Calculated properties

When the gas-phase reaction SiH3N(CH3)2 → SiH2N(CH3)2 + H is calculated with PBE0-D3(BJ) (remark: not checked against measurements), the molar reaction enthalpy at 298 K is 351.0 kJ mol⁻¹ and the ΔS at 298 K and 1 bar is 115 J/(mol K).
When the gas-phase reaction CH3CH(CH3)CHC(CH3)CH3 → CH3C(CH3)CHC(CH3)CH3 + H is calculated with ωB97M(2)//PBE0-D3(BJ) (remark: not checked against measurements), the molar reaction enthalpy at 298 K is 360.4 kJ mol⁻¹.